{"compound": "ordered Ga₀.₅Al₀.₅(101̄0)", "space_group": "R3̄m", "system": "6.7 Å slab", "method": "PBEsol", "remark": "doubtful", "electronic density of states near the Fermi level (within about 0.2 eV) [states/eV per atom]": 0.343}
{"compound": "TaWGe₂Si₂(1 0 0)", "space_group": "C2/m", "system": "12.3 Å slab", "method": "PBE", "electronic density of states near the Fermi level (within about 0.2 eV) [states/eV per atom]": 0.558}
{"compound": "WTiO₄", "space_group": "Cmmm", "method": "PBE", "electronic density of states near the Fermi level (within about 0.2 eV) [states/eV per atom]": 0.628}
{"compound": "PtSeTe(112̄0)", "space_group": "P3m1", "system": "9.8 Å slab", "method": "PBE", "electronic density of states near the Fermi level (within about 0.2 eV) [states/eV per atom]": 0.381}
{"compound": "HfMoCN(112̄0)", "space_group": "P3m1", "system": "4.5 Å slab", "method": "r2SCAN", "electronic density of states near the Fermi level (within about 0.2 eV) [states/eV per atom]": 0.691}
{"compound": "TiHfCN", "space_group": "R3m", "system": "(11-20) surface, 4.7 Å film", "method": "PBE", "electronic density of states near the Fermi level (within about 0.2 eV) [states/eV per atom]": 0.346}
{"compound": "MgPb(1 0 0)", "space_group": "Pmma", "system": "13.3 Å slab", "method": "r²SCAN+rVV10", "remark": "doubtful: the k-mesh, or the interpolation on it, may be too coarse", "electronic density of states near the Fermi level (within about 0.2 eV) [states/eV per atom]": 0.376}
{"compound": "WP₂", "space_group": "Cmc2₁", "method": "PW91", "electronic density of states near the Fermi level (within about 0.2 eV) [states/eV per atom]": 0.180}
{"compound": "AuPt(1 1 0)", "space_group": "P4/mmm", "system": "9.9 Å slab", "method": "PBE", "electronic density of states near the Fermi level (within about 0.2 eV) [states/eV per atom]": 0.866}
{"compound": "HfZrN2", "space_group": "P-6m2", "system": "(11-20) surface, 4.8 Å film", "method": "WC", "electronic density of states near the Fermi level (within about 0.2 eV) [states/eV per atom]": 0.631}
{"compound": "MnFePBr", "space_group": "Pmm2", "system": "two-dimensional crystal, 2-layer-thick film", "method": "rVV10", "electronic density of states near the Fermi level (within about 0.2 eV) [states/eV per atom]": 0.676, "spin polarization near E_F [%]": 43.39, "maximum local spin moment [μ_B]": 2.458}
{"compound": "HfTiGe₂Si₂(1 1 0)", "space_group": "F222", "system": "8.6 Å slab", "method": "r²SCAN+rVV10", "electronic density of states near the Fermi level (within about 0.2 eV) [states/eV per atom]": 0.533}
{"compound": "CrB-type ZrNi(0 1 0)", "system": "20.0 Å slab", "method": "PBE", "electronic density of states near the Fermi level (within about 0.2 eV) [states/eV per atom]": 0.870}
{"compound": "Rh", "space_group": "Fm-3m", "system": "(111) surface, 4.4 Å film", "method": "r2SCAN", "electronic density of states near the Fermi level (within about 0.2 eV) [states/eV per atom]": 1.709}
{"compound": "bcc Ta(1 1 1)", "system": "10.4 Å slab", "method": "PBEsol", "electronic density of states near the Fermi level (within about 0.2 eV) [states/eV per atom]": 1.092}
{"compound": "CrMnB₈", "space_group": "C2/m", "method": "BLYP", "electronic density of states near the Fermi level (within about 0.2 eV) [states/eV per atom]": 0.166}